Calculated properties

## BaRhAsO6 (P312), at the lattice parameters of BaRhSbO6
LDA+SOC results
calculated band gap: 0.00 eV

## CuAuAgIn (I-4m2), on the lattice of PdAuAgIn
LDA results
DOS near E_F (about ±0.2 eV): 0.298 states/eV per atom
average electron speed at the Fermi level: 12.37 10⁵ m/s

## CsKBi2O4 (C2)
HSE06 results
calculated band gap: 3.18 eV

## ScMo2Al4 (I4/mmm)
HSE06 results
calculated band gap: 0.00 eV

## InAl2P2As (I-4m2), -4.5% biaxial strain in the (110) plane
r2SCAN results
cell volume per atom: 21.8 Å3/atom

## Sn2Si3C4Ge (R3m), at 6 GPa
MS-PBEl results
DOS near E_F (about ±0.2 eV): 0.104 states/eV per atom

## B7P2As3Sb2 (R3m)
PET-MAD-S 1.6 (machine-learned potential) results
formation energy per atom: -0.01 eV atom⁻¹

## SnCSi3 (Cm)
LAK results
DOS near E_F (about ±0.4 eV): 0.087 states/eV per atom